{"compound": "ordered Zr₀.₅Ti₀.₅N", "space_group": "R3̄m, No. 166", "system": "[112̄0] axis strained uniaxially by -3.6%", "method": "DFT-PBE", "average volume per atom [Å³/atom]": 10.7}
{"compound": "PtGe2", "space_group": "Pnnm", "system": "-1% biaxial strain in the (001) plane", "method": "DFT (r2SCAN)", "longest Ge bond length in the first coordination shell [Å]": 2.529, "relative change in the (001) interplanar spacing [%]": 1.810}
{"compound": "monoclinic NiP2", "space_group": "C2/c", "experimental value": "optical gap = 0.73 eV (300 K, direct)", "method": "DFT (r2SCAN)", "remark": "doubtful", "computed VBM–CBM gap [eV]": 0.62}
{"compound": "MgY₄ScFe₂", "space_group": "R3̄m, No. 166", "method": "SevenNet-l3i5 (machine-learned potential)", "elastic stiffness constant C11 [GPa]": 32.33, "elastic stiffness constant C12 [GPa]": 26.37, "elastic stiffness constant C13 [GPa]": 26.86, "elastic stiffness constant C33 [GPa]": 36.27, "elastic stiffness constant C44 [GPa]": 7.42}
{"compound": "NbW2MoS8", "space_group": "P3m1", "method": "GFN1-xTB (tight binding)", "average volume per atom [Å³/atom]": 17.0}
{"compound": "MgZnSi₂O₆", "space_group": "Cm, No. 8", "method": "MACE-MPA-0 (machine-learned potential)", "average volume per atom [Å³/atom]": 10.9}
{"compound": "In₂GaP₂As", "space_group": "Cm, No. 8", "method": "DFT-PBE", "heat of formation [eV per atom]": -0.24}
{"compound": "AlScFe₂O₆", "space_group": "R3, No. 146", "method": "mBJ", "CBM effective mass [m₀]": 5.96}
{"compound": "Mg₃Zn₃S₅Te", "space_group": "P3m1, No. 156", "method": "DFT (r2SCAN)", "CBM effective mass [m₀]": 0.23}
{"compound": "ordered Zr₀.₅Ti₀.₅Se₂", "space_group": "P2/c, No. 13", "method": "DFT-PBEsol", "remark": "without LO-TO splitting", "ω_max(Γ) [1/cm]": 259}
{"compound": "calcium carbide", "space_group": "I4/mmm, No. 139", "method": "PET-OMAD-S (machine-learned potential)", "minimum optical phonon frequency ω_min at the Γ point (imaginary modes negative) [1/cm]": 222.9}
{"compound": "AuAgSn", "space_group": "R3m, No. 160", "method": "PET-OMAD-S (machine-learned potential)", "elastic stiffness constant C11 [GPa]": 78.90, "elastic stiffness constant C12 [GPa]": 78.36, "elastic stiffness constant C13 [GPa]": 80.85, "elastic stiffness constant C33 [GPa]": 150.2, "elastic stiffness constant C44 [GPa]": 10.80}
{"compound": "SrCaMoWO8", "space_group": "I-4", "system": "+1% biaxial strain in the (001) plane", "method": "PET-MAD-S 1.6 (machine-learned potential)", "average volume per atom [Å³/atom]": 14.0}
{"compound": "Hf4CN3", "space_group": "C2/m", "system": "-1.5% biaxial strain in the (001) plane", "method": "DFT-PBE", "lattice parameter a [Å]": 10.54, "unit-cell parameter b [Å]": 3.180, "lattice parameter c [Å]": 5.645, "ρ_calc [g/cm3]": 13.69, "mean nearest-neighbor separation [Å]": 2.247, "shortest C–neighbor distance in the first coordination shell [Å]": 2.246}
{"compound": "BaPbNb2O6", "space_group": "P4mm", "system": "+2% biaxial strain in the (001) plane, other dimensions held", "method": "DFT-PBEsol", "mean nearest-neighbor separation [Å]": 2.187, "shortest Nb–neighbor distance in the first coordination shell [Å]": 2.014, "longest Nb bond length in the first coordination shell [Å]": 2.075}
{"compound": "Zn₂SnGeO₆", "space_group": "R3, No. 146", "system": "(0001) plane strained biaxially by +3%", "method": "HSE06@PBE", "computed VBM–CBM gap [eV]": 2.55}